When Sr₂AuScO₄ (space group I4/mcm, #140) is calculated with DD-RSH-CAM with spin-orbit coupling, the calculated smallest vertical gap relative to the band gap E_g, both from DD-RSH-CAM is 0.06 eV. We ran DD-RSH-CAM on LiAl₂PS₂ (space group I4̄m2, #119) and found that its calculated smallest vertical gap relative to the band gap E_g, both from DD-RSH-CAM is 0.12 eV. When Zn₅OS₄ (space group I4̄, #82) is calculated with DD-RSH-CAM with spin-orbit coupling, the calculated smallest vertical gap relative to the band gap E_g, both from DD-RSH-CAM is 0.00 eV. When ordered In₀.₅Al₀.₅Sb (space group I4̄2d, #122) is calculated with DD-RSH-CAM with spin-orbit coupling, the calculated smallest vertical gap relative to the band gap E_g, both from DD-RSH-CAM is 0.00 eV. We ran DD-RSH-CAM with spin-orbit coupling on Bi2O3 (space group P-421c) and found that its calculated smallest vertical gap relative to the band gap E_g, both from DD-RSH-CAM is 0.00 eV. When GaAlO₃ (space group I4̄m2, #119) is calculated with DD-RSH-CAM with spin-orbit coupling, the calculated smallest vertical gap relative to the band gap E_g, both from DD-RSH-CAM is 0.30 eV. When CsGaTe2 (space group C2/c) is calculated with DD-RSH-CAM with spin-orbit coupling, the calculated smallest vertical gap relative to the band gap E_g, both from DD-RSH-CAM is 0.36 eV. When AsP (space group Cmc21) is calculated with DD-RSH-CAM with spin-orbit coupling, the calculated smallest vertical gap relative to the band gap E_g, both from DD-RSH-CAM is 0.02 eV.